DFT results

According to DFT-r2SCAN, the (110) surface of Ca2MnAlO5 (Ima2) (ending in Mn over CaO and, on the other side, ending in CaO over 2 O) has an average surface formation energy of 1.54 J m-2 and an average isotropic surface stress (positive = tensile) of 0.7 N/m.
According to r²SCAN+rVV10 with HSE06 band edges, a S antisite on the Si site (S_Si) in SiS2 (silicon disulfide) (P21/c, monoclinic) (in the growth that favours it most) has a formation energy (E_F = E_g/2) of 2.07 eV.
At the r²SCAN with HSE06 band edges level, the Mg self-interstitial (Mg_i) in antifluorite magnesium stannide (in the growth that favours it most) (remark: further charges may be stable) shows a formation energy (E_F = E_g/2) of 0.93 eV.
According to r²SCAN with HSE06 band edges, an interstitial H atom (H_i) in orthorhombic tungsten(VI) oxide (Pbcn, orthorhombic) (in the growth that favours it most) has a formation energy (E_F = E_g/2) of -1.04 eV.
According to DD-RSH-CAM, a P vacancy defect (Vac_P) in BeCdGe2P4 (I-4, tetragonal) has a (+1/0) CTL above the VBM of 0.33 eV, a (+1/0) CTL below the CBM of 1.42 eV, a (0/-1) CTL above the VBM of 0.74 eV and a (0/-1) CTL below the CBM of 1.00 eV.
According to DFT-r2SCAN, the (010) facet of BaMg3Ge2 (C2/m, monoclinic) (BaMg3Ge2 termination above BaMg3Ge2) has a work function of 3.49 eV.
According to r²SCAN+rVV10 with HSE06 band edges, an As vacancy defect (Vac_As) in Ba3Al3As5 (R-3c, rhombohedral) (site 18e at 0.63 0 0.25, in the growth that favours it most) (remark: further charges may be stable) has a formation energy (E_F = E_g/2) of 1.41 eV.
At the DFT-r2SCAN level, ordered Mg0.25Zn0.75O (Cm, monoclinic) shows a Mg–O nearest-neighbor distance of 1.96 angstrom and a Zn–O nearest-neighbor distance of 1.96 angstrom.